First-principles data

With r2SCAN+rVV10, we obtain for a hexagonal Cr$_{2}$AlC(0001)/PbFCl-type NdSF(001) stack (remark: this method failed a lab check: work of separation) a work of separation of 2.34 J/m².